{"compound": "interstitial H near the interface of amorphous Al2O3 on β-Ga2O3(-201)", "system": "0.0 Å into the β-Ga2O3 from interface 2, bonded to 1 O at charge +1, bonded to 1 Ga at charge -1, Fermi level at the VBM of β-Ga2O3, against H2 molecules", "method": "HISS", "remark": "one site in one model; not checked against measurements", "defect formation energy in charge state +1 [eV]": -4.22}
{"compound": "chlorine substituting for oxygen in amorphous indium gallium zinc oxide (In:Ga:Zn = 2:3:1)", "system": "site: O, original coordination: 2 Ga (1.84, 1.87 Å) + 1 In (2.07 Å), Fermi level: CBM, reference states: ½Cl2 and ½O2", "method": "r²SCAN", "remark": "a learned potential made the glass; not checked against measurements; one site in one model; the ion has left its site, so it's more like an interstitial near a neutral vacancy; includes a lasting rearrangement of the glass", "formation energy in charge state -1 [eV]": 3.50}
{"compound": "atomic H adsorbed on Mo(110) precovered with 1.1 PhEt per nm²", "system": "1.75 nm² cell, PhEt: ethylbenzene", "method": "optB88-vdW//rev-vdW-DF2", "remark": "the same calculation in rev-vdW-DF2 missed its lab check on clean surfaces", "formation energy E_f with respect to gaseous H2 [eV]": -0.67}
{"compound": "ring-C6 adsorbed on Ni-terminated δ-Ni2Si(100) (axes b < a < c)", "system": "ring-C6: a ring of bare carbon atoms", "method": "rev-vdW-DF2", "remark": "this method missed its lab check", "formation energy ΔE_f with respect to gaseous CH4 and H2 [eV]": 12.84}